cubic GeTiO3 by GW (G₀W₀@PBE) → calculated E_g 3.23 eV
Hf4SO7 (P1), +2% [010] uniaxial strain by HSE06@PBE → calculated E_g 4.67 eV
MoReS2Te2 (Pm), at 2 GPa by PBE+D3(BJ) → calculated E_g 0.00 eV
ordered Sn0.25Ge0.25Si0.5O2 (C2) by PBE0@PBE → calculated E_g 6.12 eV
InGaNSb (R3m) by optB86b-vdW → calculated E_g 0.00 eV
CuZnW2O8 (P2) by PBE → calculated E_g 0.00 eV
GaLiSTe (P3m1) by r²SCAN → calculated E_g 0.00 eV
TaS2, nanosheet, +4% in-plane biaxial strain by PW91 → calculated E_g 0.00 eV
ordered AlTe0.25Se0.25S0.5 (P3m1), with the lattice vectors of Ga4TeSeS2 by GW (G₀W₀@PBE) → calculated E_g 1.58 eV
B2 CuTi (Pm-3m) by WC → calculated E_g 0.00 eV
ordered ZnSe0.6Te0.4 (Imm2), +2% [001] uniaxial strain, lateral dimensions fixed by PBE+D3(BJ) → calculated E_g 0.68 eV
TiMgO3 (P4mm) by LDA → calculated E_g 2.80 eV; vs experiment: TiMgO3 (R-3): band gap = 3.7 eV (298 K)